According to r²SCAN, Au1 Ca2 Cu3 Ge4 (P-4m2) has a width of hyperbolic range of 0.00 eV and a mean interband ε2 from 800 to 2500 nm of 30.

According to r²SCAN, Al3 Mg1 Pt1 (P2_1/m) has a width of hyperbolic range of 0.00 eV and a mean interband ε2 from 800 to 2500 nm of 43.